Simulation summary

Calculations on Zn2In3GaO8 (R-3m) with GGA-PBEsol (remark: doubtful) yield a hole mass (harmonic mean over directions) of 1.423 m_e.